First-principles data

Boltzmann equation in the hybrid HSE06, with H's mass set to 16 run on rhombohedral Gd2H4S (R-3m, #166), temperature: 300, mass of: H, mass: 16.0 finished: mean width of the phonons, as a share of their frequency, at 300 K by the Boltzmann equation in HSE06, with one element's mass changed = 1.77 %, share of the lattice thermal conductivity that is tunnelling between modes at 300 K by the Boltzmann equation in HSE06, with one element's mass changed = 3.19 %, share of the heat-carrying phonons' scattering that is by four-phonon collisions at 300 K by the Boltzmann equation in HSE06, with one element's mass changed = 5.0 %, free path beyond which half of the heat is carried at 300 K by the Boltzmann equation in HSE06, with one element's mass changed = 22.1 nm
Boltzmann equation in the hybrid HSE06, with Na's mass set to 1 run on monoclinic Na2Te3Zr (C2/m, #12), temperature: 300, mass of: Na, mass: 1.0 finished: mean width of the phonons, as a share of their frequency, at 300 K by the Boltzmann equation in HSE06, with one element's mass changed = 12.81 %
Boltzmann equation in the hybrid HSE06, with S's mass set to 126 run on Ho5CuS4 (I4/m), temperature: 300, mass of: S, mass: 126.0 finished: mean width of the phonons, as a share of their frequency, at 300 K by the Boltzmann equation in HSE06, with one element's mass changed = 0.48 %, share of the lattice thermal conductivity that is tunnelling between modes at 300 K by the Boltzmann equation in HSE06, with one element's mass changed = 1.11 %, share of the heat-carrying phonons' scattering that is by four-phonon collisions at 300 K by the Boltzmann equation in HSE06, with one element's mass changed = 9.9 %, free path beyond which half of the heat is carried at 300 K by the Boltzmann equation in HSE06, with one element's mass changed = 45.7 nm
Boltzmann equation in the hybrid HSE06, with Te's mass set to 28.1 run on tetragonal Sc2SiTe (I4_1/amd, #141), temperature: 300, mass of: Te, mass: 28.1 finished: mean width of the phonons, as a share of their frequency, at 300 K by the Boltzmann equation in HSE06, with one element's mass changed = 1.04 %, share of the lattice thermal conductivity that is tunnelling between modes at 300 K by the Boltzmann equation in HSE06, with one element's mass changed = 1.96 %, share of the heat-carrying phonons' scattering that is by four-phonon collisions at 300 K by the Boltzmann equation in HSE06, with one element's mass changed = 10.9 %, free path beyond which half of the heat is carried at 300 K by the Boltzmann equation in HSE06, with one element's mass changed = 26.6 nm
Boltzmann equation in the hybrid HSE06, with Cu's mass set to 254 run on tetragonal CuS4Y5 (I4/m, #87), temperature: 300, mass of: Cu, mass: 254.0 finished: mean width of the phonons, as a share of their frequency, at 300 K by the Boltzmann equation in HSE06, with one element's mass changed = 0.76 %, share of the lattice thermal conductivity that is tunnelling between modes at 300 K by the Boltzmann equation in HSE06, with one element's mass changed = 1.36 %, share of the heat-carrying phonons' scattering that is by four-phonon collisions at 300 K by the Boltzmann equation in HSE06, with one element's mass changed = 6.1 %, free path beyond which half of the heat is carried at 300 K by the Boltzmann equation in HSE06, with one element's mass changed = 84.3 nm